YbCN2 (R-3m) / DFT (r2SCAN) / total magnetic moment per atom: 0.0 μB per atom
Sc15HfIrSi15O56 (C2) / DFT (r2SCAN) / total magnetic moment per atom: 0.0 μB per atom